formula, system, functional, remark, result
the aqueous oxidation of the Si-Sb bond of SiH2(OH)-SbH2 (a cluster model of antimony-doped silicon) by ClO⁻, "3 further explicit waters, etchant at 1 mol/L, one-step oxidation", r²SCAN-D4/SMD//B3LYP-D4, "this method missed its lab check; only the oxidant's O transfer was searched, and its Cl transfer may be much faster", largest free energy barrier at 25 °C measured from the reactants or any preceding minimum 32.0 kJ/mol; decadic logarithm of the Eyring–Polanyi rate per bond in s⁻¹ at 25 °C with etchant at 1 mol dm⁻³ 7.2
cleavage of the Si–O bond by aqueous F⁻ in the Si(OH)F2-OSiH3 cluster model of SiO2, "4 further explicit waters, etchant at 1 mol/L, an alternative to the lowest path found, associative path", LC-ωPBE-D3(BJ)/SMD//B3LYP-D4, this method missed its lab check; the vibrations don't confirm a saddle, largest free energy barrier at 25 °C measured from the reactants or any preceding minimum 60.2 kJ/mol
aqueous cleavage of the Si-O bond of Si(OH)3-OH by water (helped by ethylenediamine), "3 further explicit waters, etchant at 1 mol/L, associative path", ωB97M-V/C-PCM//B3LYP-D4, this method missed its lab check, largest free energy barrier at 25 °C measured from the reactants or any preceding minimum 54.4 kJ/mol; decadic logarithm of the Eyring–Polanyi rate per bond in s⁻¹ at 25 °C with etchant at 1 mol dm⁻³ 3.3
aqueous Si–N cleavage of the Si(OH)3-NHSiF3 cluster model of SiN_x with water as the reactant and H3PO4 as the promoter, "3 further explicit waters, etchant at 1 mol/L, an alternative to the lowest path found, associative path", PBE0-D3(BJ)/SMD//B3LYP-D4, this method missed its lab check; ωB97M-V's Si-N barriers are far below those from measured etch rates, largest free energy barrier at 25 °C measured from the reactants or any preceding minimum 73.4 kJ/mol
aqueous Si–N cleavage of the Si(NH2)3-N(SiH3)2 cluster model of SiN_x with water as the reactant and H3PO4 as the promoter, "3 further explicit waters, etchant at 1 mol/L, an alternative to the lowest path found, associative path", ωB97M-V/C-PCM//B3LYP-D4, this method missed its lab check; ωB97M-V's Si-N barriers are far below those from measured etch rates, largest free energy barrier at 25 °C measured from the reactants or any preceding minimum 80.0 kJ/mol
"silicon–oxygen bond rupture in a cluster model of P2O5–SiO2 glass, Si(OH)3-OPO(OH)2, on reaction with the H2F3⁻ anion in aqueous media", "3 further explicit waters, etchant at 1 mol/L, an alternative to the lowest path found, associative path", ωB97M-V/C-PCM//B3LYP-D4, this method missed its lab check, largest free energy barrier at 25 °C measured from the reactants or any preceding minimum 49.6 kJ/mol
the aqueous cleavage of the Si-O bond of Si(OH)-O at a bridgehead of the cage Si(OSiH2O)3SiH (a cluster model of SiO2) by water (helped by H3PO4), "3 further explicit waters, etchant at 1 mol/L, associative path", PBE0-D3(BJ)/SMD//B3LYP-D4, this method missed its lab check, largest free energy barrier at 25 °C measured from the reactants or any preceding minimum 83.6 kJ/mol; decadic logarithm of the Eyring–Polanyi rate per bond in s⁻¹ at 25 °C with etchant at 1 mol dm⁻³ -1.9
the aqueous cleavage of the Si-N bond of Si(NH2)3-NH2 (a cluster model of silicon nitride) by HF2⁻, "4 further explicit waters, etchant at 1 mol/L, an alternative to the lowest path found, associative path", LC-ωPBE-D3(BJ)/SMD//B3LYP-D4, this method missed its lab check; ωB97M-V's Si-N barriers are far below those from measured etch rates, largest free energy barrier at 25 °C measured from the reactants or any preceding minimum 31.5 kJ/mol
the aqueous cleavage of the Zr-O bond of Zr(OH)F2-OZr(OH)3 (a cluster model of ZrO2) by HF with H3O⁺, "3 further explicit waters, etchant at 1 mol/L, its parts already together, a path on which the metal first binds the new group", LC-ωPBE-D3(BJ)/SMD//B3LYP-D4, "this method missed its lab check; the metal has fewer neighbors than in many solids, so may react far more easily than its film; the metal may hold too few waters; ωB97M-V's barriers on metals are below measured ones; forms with a further bridge, which can be much lower, were left out", largest free energy barrier at 25 °C measured from the reactants or any preceding minimum 57.5 kJ/mol; log10 of the Eyring rate constant per bond (s⁻¹) at 25 °C and 1 M preassociated etchant 2.7
"low-k OSG hydrolysis in water with NH3 assisting (cluster Si(OSiH3)(CH3)2-OSiH3, Si-O bond broken)", "3 further explicit waters, etchant at 1 mol/L, associative path", LC-ωPBE-D3(BJ)/SMD//B3LYP-D4, this method missed its lab check, largest free energy barrier at 25 °C measured from the reactants or any preceding minimum 89.1 kJ/mol; decadic logarithm of the Eyring–Polanyi rate per bond in s⁻¹ at 25 °C with etchant at 1 mol dm⁻³ -2.8
Sc–O bond cleavage in Sc(OH)F(H2O)-OSc(OH)2(H2O) (a cluster model of Sc2O3) by H3PO4 in aqueous solution, "3 further explicit waters, etchant at 1 mol/L, a path on which the metal first binds the new group", ωB97M-V/C-PCM//B3LYP-D4, "this method missed its lab check; the metal has fewer neighbors than in many solids, so may react far more easily than its film; the metal may hold too few waters; ωB97M-V's barriers on metals are below measured ones; forms with a further bridge, which can be much lower, were left out", largest free energy barrier at 25 °C measured from the reactants or any preceding minimum 62.5 kJ/mol; decadic logarithm of the Eyring–Polanyi rate per bond in s⁻¹ at 25 °C with etchant at 1 mol dm⁻³ 1.8
wet-etch step in which aqueous HF2⁻ breaks the Si-N bond of the SiCN cluster model SiF3-N(CH3)SiH3, "3 further explicit waters, etchant at 1 mol/L, associative path", PBE0-D3(BJ)/SMD//B3LYP-D4, this method missed its lab check; ωB97M-V's Si-N barriers are far below those from measured etch rates, largest free energy barrier at 25 °C measured from the reactants or any preceding minimum 38.6 kJ/mol; decadic logarithm of the Eyring–Polanyi rate per bond in s⁻¹ at 25 °C with etchant at 1 mol dm⁻³ 6.0
aqueous-phase scission of the scandium–oxygen bond in Sc(OH)2(H2O)-OSc(OH)2(H2O) (a molecular model for Sc2O3) by H2O2 (whose oxygen–oxygen bond stays intact), "3 further explicit waters, etchant at 1 mol/L, an alternative to the lowest path found, a path on which the metal first binds the new group", r²SCAN-D4/SMD//B3LYP-D4, "this method missed its lab check; the metal has fewer neighbors than in many solids, so may react far more easily than its film; the metal may hold too few waters; ωB97M-V's barriers on metals are below measured ones; forms with a further bridge, which can be much lower, were left out", largest free energy barrier at 25 °C measured from the reactants or any preceding minimum 48.4 kJ/mol
the aqueous cleavage of the Si-Ge bond of SiF3-Ge(SiH3)3 (a cluster model of SiGe) by F⁻, "3 further explicit waters, etchant at 1 mol/L, associative path", LC-ωPBE-D3(BJ)/SMD//B3LYP-D4, "this method missed its lab check; rough, as its top isn't a saddle; ωB97M-V's barriers for Ge and SiGe are far above those from measured etch rates", largest free energy barrier at 25 °C measured from the reactants or any preceding minimum 40.4 kJ/mol; decadic logarithm of the Eyring–Polanyi rate per bond in s⁻¹ at 25 °C with etchant at 1 mol dm⁻³ 5.7
reaction of aqueous OH⁻ with Si(SiH3)3-Br (a cluster model of Si after halogen etching) that breaks the Si-Br bond, "6 further explicit waters, etchant at 1 mol/L, direct path with no adduct", r²SCAN-D4/SMD//B3LYP-D4, "this method missed its lab check; rough, as its top isn't a saddle", largest free energy barrier at 25 °C measured from the reactants or any preceding minimum 31.4 kJ/mol; decadic logarithm of the Eyring–Polanyi rate per bond in s⁻¹ at 25 °C with etchant at 1 mol dm⁻³ 7.3
water attack that cleaves the Ti–N bond of the oxidized titanium nitride surface model Ti(OH)3-NHTi(OH)3 in an aqueous medium, "3 further explicit waters, in pure water, hydrolysis", PBE0-D3(BJ)/SMD//B3LYP-D4, "this method missed its lab check; the metal has fewer neighbors than in many solids, so may react far more easily than its film; the metal may hold too few waters; ωB97M-V's barriers on metals are below measured ones; forms with a further bridge, which can be much lower, were left out", largest free energy barrier at 25 °C measured from the reactants or any preceding minimum 22.7 kJ/mol; base-10 logarithm of the per-bond Eyring rate (s⁻¹) in neat water at 25 °C 8.8
aqueous Si-Si bond oxidation reaction SiH2(SiH3)-SiH3 + H2O2 (cluster model of silicon), "2 further explicit waters, etchant at 1 mol/L, multistep oxidation", DLPNO-CCSD(T)/CBS//B3LYP-D4 plus ωB97M-V/SMD solvation, this method missed its lab check, largest free energy barrier at 25 °C measured from the reactants or any preceding minimum 129.1 kJ/mol; decadic logarithm of the Eyring–Polanyi rate per bond in s⁻¹ at 25 °C with etchant at 1 mol dm⁻³ -9.8
the aqueous cleavage of the W-O bond of WO2(OH)-OWO2OH (a cluster model of WO3) by HF, "no further explicit waters, etchant at 1 mol/L, a path on which the metal first binds the new group", r²SCAN-D4/SMD//B3LYP-D4, "this method missed its lab check; the metal has fewer neighbors than in many solids, so may react far more easily than its film; the metal may hold too few waters; ωB97M-V's barriers on metals are below measured ones; forms with a further bridge, which can be much lower, were left out", largest free energy barrier at 25 °C measured from the reactants or any preceding minimum 43.9 kJ/mol; decadic logarithm of the Eyring–Polanyi rate per bond in s⁻¹ at 25 °C with etchant at 1 mol dm⁻³ 5.1
the aqueous cleavage of the Si-O bond of Si(OSiH3)(OH)2-OSiH3 (a cluster model of SiO2) by H3PO4 with H3O⁺, "3 further explicit waters, etchant at 1 mol/L, its parts already together, associative path", ωB97M-V/SMD//B3LYP-D4, this method missed its lab check, largest free energy barrier at 25 °C measured from the reactants or any preceding minimum 73.2 kJ/mol; log10 of the Eyring rate constant per bond (s⁻¹) at 25 °C and 1 M preassociated etchant 0.0
Si-O bond-breaking step in wet etching of Ga silicate by aqueous HF (cluster model SiF3-OGa(OH)2(H2O)), "3 further explicit waters, etchant at 1 mol/L, an alternative to the lowest path found, associative path", r²SCAN-D4/SMD//B3LYP-D4, "this method missed its lab check; the metal has fewer neighbors than in many solids, so may react far more easily than its film; the metal may hold too few waters; forms with a further bridge, which can be much lower, were left out", largest free energy barrier at 25 °C measured from the reactants or any preceding minimum 38.3 kJ/mol
the aqueous cleavage of the Cd-S bond of Cd(OH)(H2O)2-SH (a cluster model of CdS) by HF, "3 further explicit waters, etchant at 1 mol/L, a path on which the metal first binds the new group", ωB97M-V/SMD//B3LYP-D4, "this method missed its lab check; the metal has fewer neighbors than in many solids, so may react far more easily than its film; the metal may hold too few waters; ωB97M-V's barriers on metals are below measured ones", largest free energy barrier at 25 °C measured from the reactants or any preceding minimum 63.9 kJ/mol; decadic logarithm of the Eyring–Polanyi rate per bond in s⁻¹ at 25 °C with etchant at 1 mol dm⁻³ 1.6
aqueous cleavage of the Si-H bond of SiH2(CH3)-H (a cluster model of hydrogen-rich SiC or SiCO) by water, "3 further explicit waters, in pure water, direct path with no adduct", DLPNO-CCSD(T)/CBS//B3LYP-D4 plus ωB97M-V/SMD solvation, this method missed its lab check, largest free energy barrier at 25 °C measured from the reactants or any preceding minimum 153.2 kJ/mol; base-10 logarithm of the per-bond Eyring rate (s⁻¹) in neat water at 25 °C -14.0
wet-etch step in which aqueous OH⁻ breaks the Mo-O bond of the MoO3 cluster model MoO2(OH)-OMoO2OH, "2 further explicit waters, etchant at 1 mol/L, hydrolysis", PBE0-D3(BJ)/SMD//B3LYP-D4, "this method missed its lab check; the metal has fewer neighbors than in many solids, so may react far more easily than its film; the metal may hold too few waters; ωB97M-V's barriers on metals are below measured ones; forms with a further bridge, which can be much lower, were left out", largest free energy barrier at 25 °C measured from the reactants or any preceding minimum 37.5 kJ/mol; decadic logarithm of the Eyring–Polanyi rate per bond in s⁻¹ at 25 °C with etchant at 1 mol dm⁻³ 6.2
the aqueous cleavage of the Al-As bond of Al(OH)2(H2O)-AsH2 (a cluster model of AlAs) by HF, "3 further explicit waters, etchant at 1 mol/L, an alternative to the lowest path found, direct path with no adduct", LC-ωPBE-D3(BJ)/SMD//B3LYP-D4, "this method missed its lab check; the metal has fewer neighbors than in many solids, so may react far more easily than its film; the metal may hold too few waters; ωB97M-V's barriers on metals are below measured ones", largest free energy barrier at 25 °C measured from the reactants or any preceding minimum 34.4 kJ/mol
water-induced In–O bond scission in aqueous In(OH)2(H2O)-OIn(OH)2(H2O) (a molecular model of In2O3), "3 further explicit waters, in pure water, hydrolysis", r²SCAN-D4/SMD//B3LYP-D4, "this method missed its lab check; the metal has fewer neighbors than in many solids, so may react far more easily than its film; the metal may hold too few waters; ωB97M-V's barriers on metals are below measured ones; forms with a further bridge, which can be much lower, were left out", largest free energy barrier at 25 °C measured from the reactants or any preceding minimum 28.3 kJ/mol; base-10 logarithm of the per-bond Eyring rate (s⁻¹) in neat water at 25 °C 7.8
"aqueous SiF3-NHSi(CH3)3 + HF + H3O⁺ reaction (Si–N cleavage, SiCN cluster model)", "3 further explicit waters, etchant at 1 mol/L, its parts already together, an alternative to the lowest path found, associative path", PBE0-D3(BJ)/SMD//B3LYP-D4, "this method missed its lab check; rough, as a constrained structure stands in for a saddle; ωB97M-V's Si-N barriers are far below those from measured etch rates", largest free energy barrier at 25 °C measured from the reactants or any preceding minimum 80.1 kJ/mol
Si–O bond cleavage by H3PO4 in the low-k organosilicate cluster model Si(CH3)(OH)2-OSiH3 in aqueous solution, "no further explicit waters, etchant at 1 mol/L, direct path with no adduct", PBE0-D3(BJ)/SMD//B3LYP-D4, this method missed its lab check, largest free energy barrier at 25 °C measured from the reactants or any preceding minimum 97.5 kJ/mol; decadic logarithm of the Eyring–Polanyi rate per bond in s⁻¹ at 25 °C with etchant at 1 mol dm⁻³ -4.3
wet-etch step in which aqueous HF2⁻ breaks the Ti-O bond of the TiO2 cluster model Ti(OH)3-OTi(OH)3, "2 further explicit waters, etchant at 1 mol/L, a path on which the metal first binds the new group", LC-ωPBE-D3(BJ)/SMD//B3LYP-D4, "this method missed its lab check; the metal has fewer neighbors than in many solids, so may react far more easily than its film; the metal may hold too few waters; ωB97M-V's barriers on metals are below measured ones; forms with a further bridge, which can be much lower, were left out", largest free energy barrier at 25 °C measured from the reactants or any preceding minimum 43.0 kJ/mol; decadic logarithm of the Eyring–Polanyi rate per bond in s⁻¹ at 25 °C with etchant at 1 mol dm⁻³ 5.3
aqueous hydrolysis of the germanium model compound GeH2(GeH3)-GeH3 at the Ge-Ge bond, "4 further explicit waters, in pure water, direct path with no adduct", ωB97M-V/SMD//B3LYP-D4, this method missed its lab check; ωB97M-V's barriers for Ge and SiGe are far above those from measured etch rates, largest free energy barrier at 25 °C measured from the reactants or any preceding minimum 171.7 kJ/mol; base-10 logarithm of the per-bond Eyring rate (s⁻¹) in neat water at 25 °C -17.3
the aqueous oxidation of the Si-P bond of SiH2(OH)-PH2 (a cluster model of phosphorus-doped silicon) by H2O2 with F⁻, "3 further explicit waters, etchant at 1 mol/L, its parts already together, multistep oxidation", PBE0-D3(BJ)/SMD//B3LYP-D4, this method missed its lab check, largest free energy barrier at 25 °C measured from the reactants or any preceding minimum 63.1 kJ/mol; log10 of the Eyring rate constant per bond (s⁻¹) at 25 °C and 1 M preassociated etchant 1.7
the aqueous cleavage of the Si-Ge bond of SiH(GeH3)2-GeH3 (a cluster model of SiGe) by water (helped by NH3), "3 further explicit waters, etchant at 1 mol/L, direct path with no adduct", ωB97M-V/SMD//B3LYP-D4, this method missed its lab check; ωB97M-V's barriers for Ge and SiGe are far above those from measured etch rates, "largest free energy barrier at 25 °C measured from the reactants or any preceding minimum 79.9 kJ/mol; decadic logarithm of the Eyring–Polanyi rate per bond in s⁻¹ at 25 °C with etchant at 1 mol dm⁻³ -1.2; log_10 of the second-order transition-state theory rate constant per bond in M⁻¹ s⁻¹ (25 °C, dilute limit) -1.2"
aqueous cleavage of the Si-O bond of Si(C6H5)(OH)2-OSiH3 (a cluster model of a low-k film or a silane's monolayer) by HF2⁻, "3 further explicit waters, etchant at 1 mol/L, associative path", LC-ωPBE-D3(BJ)/SMD//B3LYP-D4, this method missed its lab check, largest free energy barrier at 25 °C measured from the reactants or any preceding minimum 49.3 kJ/mol; decadic logarithm of the Eyring–Polanyi rate per bond in s⁻¹ at 25 °C with etchant at 1 mol dm⁻³ 4.2